Computed values

Nb5H4 in I4/m, No. 87 by r2SCAN meta-GGA -> interband ε2 (0.5 eV) 61, interband ε2 (0.75 eV) 43, interband ε2 (1 eV) 42, interband ε2 (1.25 eV) 35, interband ε2 (1.5 eV) 29, interband ε2 (2 eV) 22